First-principles data

compound; system; method; remark; result
hydroxylated α-cristobalite SiO2(101) (single silanols, 4.9 OH/nm²); band of the bend of OH bonded to Ru and Si (one mode per cell) at the reacting site after the step O-Ru(C5H5)* + HCOOH → O-Ru(O2CH)* + CpH (earlier: RuCp2 binds at O-H and loses Cp as CpH), cell area 1.6 nm²; PBEsol; "not checked against measurements; the product may have lower forms"; IR intensity per cell with the field normal to the surface 49 km/mol
β-Si3N4(0001) surface terminated with 6.0 OH and 6.0 NH per nm²; "band of the bend of NH bonded to two Si (the higher in wavenumber of 2 such; 2 modes per cell) at the reacting site before the step O-H* + HfCl4 → O-HfCl3* + HCl, cell area 1.5 nm²"; PBEsol; "not checked against measurements; rough, from few k-points"; per-cell infrared absorption intensity summed over x and y in the surface plane 420 km/mol
Si (001) (2×1 phase, H-capped elsewhere); "band of the antisymmetric Si-C stretch of C bonded to four Si (mixed with the rock of SiH2 bonded to C and Cl; the higher in wavenumber of 2 such; one mode per cell) at the reacting site after the step SiH2Cl2(g) → SiH2Cl* + Cl* (at the two atoms of one dimer (bare Si and bare C)), cell area 2.4 nm²"; PBEsol; "not checked against measurements; the product may have lower forms; rough, from few k-points"; per-cell infrared absorption intensity summed over x and y in the surface plane 710 km/mol
bare Ru(0001); band of the antisymmetric deformation of CH3 bonded to three Ru (6 modes per cell) at the reacting site after the step AlMe2* → AlMe* + Me* (earlier: AlMe3 monomer dissociates at its bond to Me), 1.0 nm² cell; r2SCAN+rVV10; "not checked against measurements; one Me had left the Al atom beforehand, which the equation doesn't show; the product may have lower forms"; IR intensity per cell with the field normal to the surface 0.3 km/mol
bare amorphous InGaZnO4; "band of the rock of CH3 bonded to two Zn (the higher in wavenumber of 2 such; one mode per cell) at the reacting site after the step AlMe2* → AlMe* + Me* (earlier: AlMe3 monomer dissociates at its bond to Me), 1.2 nm² cell"; PBEsol; "not checked against measurements; one small patch, and a learned potential made the glass; the product may have lower forms; rough, from few k-points"; per-cell infrared absorption intensity summed over x and y in the surface plane 140 km/mol
hydroxylated α-Al2O3(0001), with 15.3 bridging OH per nm²; "band of the bend of OH bonded to two Al (mixed with the bend of OH bonded to two Al and Hf; the 2nd highest in wavenumber of 3 such; 5 modes per cell) at the reacting site before the step O-H* + (O)2HfCl2* → (O)3HfCl* + HCl (earlier: HfCl4 binds at O-H and loses Cl as HCl, then the grafted group loses Cl as HCl to another O-H), 1.4 nm² cell"; PBEsol; "not checked against measurements; rough, from few k-points"; per-cell infrared absorption intensity summed over x and y in the surface plane 920 km/mol
bare molybdenum (110) substrate; band of the antisymmetric deformation of CH3 bonded to Si (2 modes per cell) at the reacting site before the step F* + SiMe3* → SiMe3F (earlier: SiMe3F dissociates at its bond to F), cell area 1.1 nm²; rev-vdW-DF2; not checked against measurements; IR intensity per cell with the field normal to the surface 0.6 km/mol
aminated monoclinic HfO2(001) with 3.8 bridging NH2 and 3.8 bridging OH per nm²; "band of the bend of OH bonded to two Hf (the 3rd highest in wavenumber of 3 such; 2 modes per cell) at the reacting site after the step N-H* + HfCl4 → N-HfCl3* + HCl, cell area 1.1 nm²"; PBEsol; "not checked against measurements; the product may have lower forms"; IR intensity per cell with the field normal to the surface 20 km/mol
bare copper (111) substrate; band of the Mo-O stretch of O bonded to Mo (one mode per cell) at the reacting site after the step MoO2Cl2 → MoOCl2* + O*, cell area 0.9 nm²; r2SCAN+rVV10; "not checked against measurements; the product may have lower forms"; IR intensity per cell with the field normal to the surface 26 km/mol